DFT results

When the complex formed by Y incorporated on the Hf sublattice and a H interstitial defect (Y_Hf–H_i) in hafnon (hafnium(IV) silicate) (charge +1, spin 1/2, about C1 symmetry, nucleus: H with 1 O at 0.99 Å and 1 Y at 2.62 Å, part of the defect, 2.61 Å from the atom with the most spin) is calculated with r²SCAN on HSE06 geometries, the A_iso(¹H) is 0.14 MHz, the ¹H dipolar hyperfine coupling T (A∥ = a_iso + 2T) is 2.17 MHz and the N↑ − N↓ in the atom's Voronoi cell is 0.001 electrons. We ran r²SCAN on HSE06 geometries on W on Hf's site next to interstitial H in monoclinic HfO2 (P21/c) (charge +1, spin 1, about C1 symmetry, nucleus: H with 1 O at 0.98 Å and 1 Hf at 2.35 Å, part of the defect, 2.57 Å from the atom with the most spin) and found that its A_iso(¹H) is 9.69 MHz, its ¹H dipolar hyperfine coupling T (A∥ = a_iso + 2T) is 3.91 MHz and its N↑ − N↓ in the atom's Voronoi cell is 0.017 electrons. We ran HSE06 on the complex formed by Hf incorporated on the Al sublattice and a H interstitial defect (Hf_Al–H_i) in corundum (aluminum(III) oxide) (charge +1, spin 1/2, about C1 symmetry, nucleus: H with 2 O at 1.78 to 2.03 Å, 1 Hf at 1.92 Å and 1 Al at 1.93 Å, part of the defect and with the most spin) (remark: this charge is never the stable one) and found that its A_iso(¹H) is 1187 MHz, its ¹H dipolar hyperfine coupling T (A∥ = a_iso + 2T) is 13.0 MHz, its N↑ − N↓ in the atom's Voronoi cell is 0.581 electrons, its integrated s spin density inside the atomic PAW sphere is 0.309 electrons and its PAW-sphere p spin population of the atom is 0.004 electrons. We ran r²SCAN on HSE06 geometries on the complex formed by La incorporated on the Zr sublattice and a H interstitial defect (La_Zr–H_i) in zircon-type ZrSiO4 (charge +1, spin 1/2, about C1 symmetry, nucleus: H with 1 O at 0.99 Å, part of the defect, 5.44 Å from the atom with the most spin) (remark: this charge is never the stable one) and found that its A_iso(¹H) is 0.03 MHz, its ¹H dipolar hyperfine coupling T (A∥ = a_iso + 2T) is 0.40 MHz and its N↑ − N↓ in the atom's Voronoi cell is 0.000 electrons.